Formula & Space group & Case & Functional & Electronic DOS in a window of about ±0.4 eV centered on the Fermi energy [states/eV per atom] \\
\hline
IrAu8 & I4/mmm & Cu substituting for Au (next to 11 Au and 1 Ir), 12.5% Cu & DFT-HSE06 & 0.387 \\